DFT results

| formula | symmetry | system | functional | remark | energy of defect formation with the Fermi level at the gap centre [eV] |
|---|---|---|---|---|---|
| Ba2GeO4 | P21/c | Cl on O's site, site 4e at 0.3 0.51 0.07, in the growth that favours it most | r2SCAN with HSE06 band edges | - | 1.68 |
| Y(SeO3)F | P21/m | O(F), at the allowed chemical potentials that minimize its formation energy | r2SCAN with HSE06 band edges | - | 0.78 |
| baddeleyite (zirconium dioxide) | - | W(i), at the allowed chemical potentials that minimize its formation energy | r2SCAN with HSE06 band edges | further charges may be stable | 3.63 |
| thortveitite-type yttrium pyrosilicate | - | O(i), at the allowed chemical potentials that minimize its formation energy | r2SCAN with HSE06 band edges | further charges may be stable | 1.36 |
| Ba3(PO4)2 | R-3m | S on O's site, site 6c at 0 0 0.33, in the growth that favours it most | r2SCAN with HSE06 band edges | - | 0.77 |
| potassium triniobate (KNb3O8) | Cmcm | Mo(Nb), 8f site at (0, 0.37, 0.06), most favorable growth conditions for the defect | r2SCAN with HSE06 band edges | - | -0.96 |
| SrSn(PO4)2 | C2/c | Al(Sn), at the allowed chemical potentials that minimize its formation energy | r2SCAN with HSE06 band edges | further charges may be stable | 0.11 |
| Aurivillius-phase calcium bismuth tantalate | Cmc21 | W(Ta), at the allowed chemical potentials that minimize its formation energy | r2SCAN with HSE06 band edges | - | -0.28 |
| BaNbSbO6 | P-31c | Eu(Ba), at the allowed chemical potentials that minimize its formation energy | r2SCAN with HSE06 band edges | - | 0.24 |
| argutite (germania) | - | Ge(i), at the allowed chemical potentials that minimize its formation energy | r2SCAN with HSE06 band edges | further charges may be stable | 2.53 |
| Ag6Mo10O33 | P-1 | Cd(Ag), 2i site at (0.49, 0.45, 0.76), in equilibrium with the host's decomposition products | r2SCAN with HSE06 band edges | further charges may be stable | 0.26 |
| fluorite-type barium fluoride | - | Na(Ba), at the allowed chemical potentials that minimize its formation energy | r2SCAN with HSE06 band edges | further charges may be stable | -0.60 |
| Ge(SeO3)2 | Pa-3 | As on Ge's site, in the growth that favours it most | r2SCAN with HSE06 band edges | - | 0.07 |
| strontium gallate (SrGa2O4) | P21 | Cl(O), 2a site (0.34, 0.49, 0.35), most favorable growth conditions for the defect | r2SCAN with HSE06 band edges | - | 0.67 |
| La2YRhO6 | P21/c | Ho(La), at the allowed chemical potentials that minimize its formation energy | r2SCAN with HSE06 band edges | - | 0.70 |
| A-type Y2O3 | P-3m1 | N on O's site, site 1a at 0 0 0, in the growth that favours it most | r2SCAN with HSE06 band edges | - | 1.05 |
| thorium nitride fluoride (ThNF) | R-3m | V(F), at the allowed chemical potentials that minimize its formation energy | r2SCAN with HSE06 band edges | - | 0.14 |
| Hf3SiO8 | I-42m | Mn(Hf), 4d (0, 0.5, 0.25), growth limit minimizing the defect's ΔH_f | r2SCAN with HSE06 band edges | - | 0.19 |
| α-GeSe | Pnma | Ge vacancy, in the growth that favours it most | r2SCAN+rVV10 with HSE06 band edges | - | 0.45 |
| M-type lutetium tantalate | - | vanadium at the tantalum position, at the allowed chemical potentials that minimize its formation energy | r2SCAN with HSE06 band edges | further charges may be stable | 0.44 |
| Ba4Hf3O10 | I4/mmm | O(i), at the allowed chemical potentials that minimize its formation energy | r2SCAN with HSE06 band edges | - | 1.10 |
| LiInMo3O8 | P3m1 | Re(Mo), at the allowed chemical potentials that minimize its formation energy | r2SCAN with HSE06 band edges | further charges may be stable | -0.04 |